First-principles data

r2SCAN, at 0 K, by one route run on KHTeO3 (P21, No. 4) finished: P_sp = 48.5 μC cm⁻²
DFT-HSE06 run on Na3BiZn2O6 (C2/m, No. 12) finished: volume per atom = 11.6 Å^3/atom